Crystal	Space group	Theory	Result
hexagonal InNb$_{2}$B	P6$_{3}$/mmc	DFT-r2SCAN	transport spin polarization (negative if minority spins dominate) 0.00 %; lowest Drude plasma frequency in any crystal direction 3.00 eV; ω$_{p}$ (maximum over directions) 3.03 eV; ρλ product 28.4 10⁻¹⁶ Ω m²; product of bulk resistivity and mean free path along the most favourable axis 28.1 10⁻¹⁶ Ω m²; ρλ along the worst axis 29.0 10⁻¹⁶ Ω m²
shandite-type Ni3Sn2S2	R-3m	DFT-r2SCAN	transport spin polarization (negative if minority spins dominate) 0.00 %; lowest Drude plasma frequency in any crystal direction 2.29 eV; ω$_{p}$ (maximum over directions) 3.65 eV; ρλ product 20.7 10⁻¹⁶ Ω m²; product of bulk resistivity and mean free path along the most favourable axis 17.3 10⁻¹⁶ Ω m²; ρλ along the worst axis 34.7 10⁻¹⁶ Ω m²
monoclinic AlRa$_{2}$	C2/m	DFT-r2SCAN	transport spin polarization (negative if minority spins dominate) 0.00 %; lowest Drude plasma frequency in any crystal direction 1.81 eV; ω$_{p}$ (maximum over directions) 2.43 eV; ρλ product 30.3 10⁻¹⁶ Ω m²; product of bulk resistivity and mean free path along the most favourable axis 23.4 10⁻¹⁶ Ω m²; ρλ along the worst axis 38.2 10⁻¹⁶ Ω m²
Zr4AlC3	P63/mmc	DFT-r2SCAN	transport spin polarization (negative if minority spins dominate) 0.00 %; lowest Drude plasma frequency in any crystal direction 1.66 eV; ω$_{p}$ (maximum over directions) 3.60 eV; ρλ product 28.5 10⁻¹⁶ Ω m²; product of bulk resistivity and mean free path along the most favourable axis 21.2 10⁻¹⁶ Ω m²; ρλ along the worst axis 90.2 10⁻¹⁶ Ω m²
orthorhombic ZrHf$_{2}$N	Immm	DFT-r2SCAN	transport spin polarization (negative if minority spins dominate) 0.00 %; lowest Drude plasma frequency in any crystal direction 3.14 eV; ω$_{p}$ (maximum over directions) 4.10 eV; ρλ product 17.7 10⁻¹⁶ Ω m²; product of bulk resistivity and mean free path along the most favourable axis 13.4 10⁻¹⁶ Ω m²; ρλ along the worst axis 21.7 10⁻¹⁶ Ω m²
orthorhombic CuRuY	Imma	DFT-r2SCAN	transport spin polarization (negative if minority spins dominate) 0.00 %; lowest Drude plasma frequency in any crystal direction 3.45 eV; ω$_{p}$ (maximum over directions) 5.43 eV; ρλ product 13.2 10⁻¹⁶ Ω m²; product of bulk resistivity and mean free path along the most favourable axis 8.0 10⁻¹⁶ Ω m²; ρλ along the worst axis 19.9 10⁻¹⁶ Ω m²
tetragonal Rh$_{2}$SrB$_{2}$	I4/mmm	DFT-r2SCAN	transport spin polarization (negative if minority spins dominate) 0.00 %; lowest Drude plasma frequency in any crystal direction 1.78 eV; ω$_{p}$ (maximum over directions) 2.58 eV; ρλ product 49.2 10⁻¹⁶ Ω m²; product of bulk resistivity and mean free path along the most favourable axis 42.4 10⁻¹⁶ Ω m²; ρλ along the worst axis 72.5 10⁻¹⁶ Ω m²
ZrWTc2	Fm-3m	DFT-r2SCAN	transport spin polarization (negative if minority spins dominate) 0.00 %; lowest Drude plasma frequency in any crystal direction 4.18 eV; ω$_{p}$ (maximum over directions) 4.18 eV; ρλ product 19.3 10⁻¹⁶ Ω m²; product of bulk resistivity and mean free path along the most favourable axis 19.3 10⁻¹⁶ Ω m²; ρλ along the worst axis 19.3 10⁻¹⁶ Ω m²
tetragonal Cu$_{4}$YSi$_{3}$	P4/mmm	DFT-r2SCAN	transport spin polarization (negative if minority spins dominate) 0.00 %; lowest Drude plasma frequency in any crystal direction 5.27 eV; ω$_{p}$ (maximum over directions) 6.40 eV; ρλ product 11.9 10⁻¹⁶ Ω m²; product of bulk resistivity and mean free path along the most favourable axis 10.8 10⁻¹⁶ Ω m²; ρλ along the worst axis 14.6 10⁻¹⁶ Ω m²
hexagonal TiZr$_{2}$N	P6$_{3}$/mmc	DFT-r2SCAN	transport spin polarization (negative if minority spins dominate) 0.00 %; lowest Drude plasma frequency in any crystal direction 3.07 eV; ω$_{p}$ (maximum over directions) 3.36 eV; ρλ product 15.5 10⁻¹⁶ Ω m²; product of bulk resistivity and mean free path along the most favourable axis 14.7 10⁻¹⁶ Ω m²; ρλ along the worst axis 17.5 10⁻¹⁶ Ω m²
rhombohedral BiY$_{2}$Se	R$\bar{3}$m	r2SCAN+rVV10	transport spin polarization (negative if minority spins dominate) 0.00 %; root mean square Fermi velocity 6.19 10⁵ m/s; lowest Drude plasma frequency in any crystal direction 3.65 eV; ρλ product 20.5 10⁻¹⁶ Ω m²; product of bulk resistivity and mean free path along the most favourable axis 19.4 10⁻¹⁶ Ω m²; ρλ along the worst axis 23.0 10⁻¹⁶ Ω m²
orthorhombic Hf$_{4}$SiN$_{2}$	Cmcm	DFT-r2SCAN	transport spin polarization (negative if minority spins dominate) 0.00 %; lowest Drude plasma frequency in any crystal direction 2.06 eV; ω$_{p}$ (maximum over directions) 3.57 eV; ρλ product 22.6 10⁻¹⁶ Ω m²; product of bulk resistivity and mean free path along the most favourable axis 15.2 10⁻¹⁶ Ω m²; ρλ along the worst axis 38.2 10⁻¹⁶ Ω m²
NdW6Se8	R-3	r2SCAN+rVV10	transport spin polarization (negative if minority spins dominate) 0.00 %; root mean square Fermi velocity 1.75 10⁵ m/s; lowest Drude plasma frequency in any crystal direction 0.94 eV; ρλ product 49.2 10⁻¹⁶ Ω m²; product of bulk resistivity and mean free path along the most favourable axis 24.4 10⁻¹⁶ Ω m²; ρλ along the worst axis 100.3 10⁻¹⁶ Ω m²
orthorhombic Al$_{10}$Fe$_{2}$La	Cmcm	DFT-r2SCAN	transport spin polarization (negative if minority spins dominate) 0.00 %; lowest Drude plasma frequency in any crystal direction 1.63 eV; ω$_{p}$ (maximum over directions) 2.42 eV; ρλ product 33.2 10⁻¹⁶ Ω m²; product of bulk resistivity and mean free path along the most favourable axis 24.1 10⁻¹⁶ Ω m²; ρλ along the worst axis 43.5 10⁻¹⁶ Ω m²
trigonal LiSb$_{4}$Te$_{7}$	P3m1	r2SCAN+rVV10	transport spin polarization (negative if minority spins dominate) 0.00 %; root mean square Fermi velocity 2.47 10⁵ m/s; lowest Drude plasma frequency in any crystal direction 1.07 eV; ρλ product 59.7 10⁻¹⁶ Ω m²; product of bulk resistivity and mean free path along the most favourable axis 49.8 10⁻¹⁶ Ω m²; ρλ along the worst axis 98.5 10⁻¹⁶ Ω m²
orthorhombic Rh$_{2}$Sr$_{3}$	Cmmm	DFT-r2SCAN	transport spin polarization (negative if minority spins dominate) -1 %; lowest Drude plasma frequency in any crystal direction 2.36 eV; ω$_{p}$ (maximum over directions) 3.02 eV; ρλ product 28.7 10⁻¹⁶ Ω m²; product of bulk resistivity and mean free path along the most favourable axis 20.6 10⁻¹⁶ Ω m²; ρλ along the worst axis 38.8 10⁻¹⁶ Ω m²